Ba2CeNiO5 (Cmc2_1) was studied in r²SCAN+U shifted to the HSE06 gap, where its index of refraction for a-polarized light (589 nm) equals 2.13, its refractive index at 589 nm for light polarized along b equals 2.12 and its index of refraction for c-polarized light (589 nm) equals 1.98.
Within r²SCAN shifted to the HSE06 gap, neodymium monosilicate (Nd2SiO5) (P2_1/c) is found to have a real part of the refractive index at 589 nm with the electric field 24° off the a axis of 1.86, a refractive index at 589 nm for light polarized along b of 1.87 and a refractive index at 589 nm at 42° to the c axis of 1.90.
PbLa2Br2 (R-3m) was studied in r²SCAN shifted to the HSE06 gap + SOC, where its refractive index at 589 nm (E ⊥ c) equals 2.24 and its index of refraction for c-polarized light (589 nm) equals 3.14.
Within r²SCAN shifted to the HSE06 gap, Bi2Cu2ZrO4Se2 (I4/mmm) is found to have a refractive index at 589 nm (E ⊥ c) of 3.89 and an index of refraction for c-polarized light (589 nm) of 3.87.
Within r²SCAN shifted to the HSE06 gap, Fr2TiTe3O12 (R-3m) is found to have a refractive index at 589 nm (E ⊥ c) of 2.00 and an index of refraction for c-polarized light (589 nm) of 2.10.
Within r²SCAN+rVV10 shifted to the HSE06 gap, C30H44N2O4 (P-1) is found to have a refractive index at 589 nm at 42° to the c axis of 1.56, a real part of the refractive index at 589 nm with the electric field 36° off the a axis of 1.77 and an index of refraction at 589 nm along a principal axis tilted 37° from b of 2.46.
Na2Cr(CO3)(PO4) (P2_1/m) was studied in r²SCAN+U shifted to the HSE06 gap, where its refractive index at 589 nm for light polarized along b equals 1.58, its index of refraction at 589 nm approximately perpendicular to the bc-plane equals 1.62 and its refractive index at 589 nm at 8° to the c axis equals 1.70.
Within r²SCAN+U shifted to the HSE06 gap, K2CeMnO4 (P2/m) is found to have a refractive index at 589 nm at 32° to the c axis of 1.84, a refractive index at 589 nm for light polarized along b of 1.98 and a real part of the refractive index at 589 nm with the electric field 15° off the a axis of 2.07.